We ran r²SCAN+U on trigonal F5 O1 Ti2 (P3_221, trigonal) and found that its mean atomic volume is 14.1 Å³ per atom.
We ran r²SCAN+rVV10 on CsPd2Cl8 (P2/m) and found that its Pd 4d projected DOS at the Fermi level (states/eV per Pd atom) is 0.18 and its Cl 3p projected DOS at the Fermi level (states/eV per Cl atom) is 0.090.
When hexagonal Fe3 Ge1 Ti2 (P6_3/mmc, hexagonal) is calculated with r2SCAN, the NN Fe–Fe separation is 2.34 Å, the closest Fe–Ge contact distance is 2.46 Å and the closest Ti–Fe contact distance is 2.83 Å.
We ran r2SCAN on CaY3Au4 (R-3m) and found that its CIELAB lightness L* is 70, its colour parameter a* is 10, its CIELAB b* is 14 and its C*ab is 17.
When trigonal Br6 Pb1 Tl1 V1 (P312, trigonal) is calculated with r²SCAN+U+rVV10, the average vanadium spin moment with its induced spin polarisation included is 2 Bohr magnetons.
When monoclinic Ag3 Ga1 Se3 (P2_1/c, monoclinic) is calculated with r2SCAN, the calculated minimum direct energy gap is 0.66 eV.
We ran HSE06 on C12H11Br2NO4 (P-1) and found that its calculated minimum direct energy gap is 4.33 eV and its calculated energy gap including spin-orbit interaction is 4.25 eV.
When tetragonal Cu1 La2 Ni3 Si4 (P-4m2, tetragonal) is calculated with r2SCAN, the CIELAB lightness L* is 71, the colour parameter a* is 1, the CIELAB b* is 0.00 and the C*ab is 1.